Calculated properties

Formula	Case	Theory	Remark	Result
4H-SiC	phosphorus–carbon defect pair (P_Si–C_Si), on the quasi-cubic site of Si and the quasi-cubic site of Si, net spin 0 μB at charge +1 and 1 μB at charge 0	DD-r2SCAN	one charge is never the lowest (negative U); from an extrapolated curve; such values missed their lab check	relaxation energy (charge 0, from the geometry of charge +1) 1.14 eV; Huang Rhys factor (charge 0, from the geometry of charge +1) 23
c-Si	chromium–zinc defect pair (Cr_i–Zn_Si), net spin 3 μB at charge +1 and 4 μB at charge 0	DD-r2SCAN	such values missed their lab check	relaxation energy (charge +1, from the geometry of charge 0) 0.09 eV; Huang Rhys factor (charge +1, from the geometry of charge 0) 4.1; effective phonon energy (charge +1, along the +1/0 configuration coordinate) 21 meV; relaxation energy (charge 0, from the geometry of charge +1) 0.09 eV; Huang Rhys factor (charge 0, from the geometry of charge +1) 4.0; effective phonon energy (charge 0, along the +1/0 configuration coordinate) 22 meV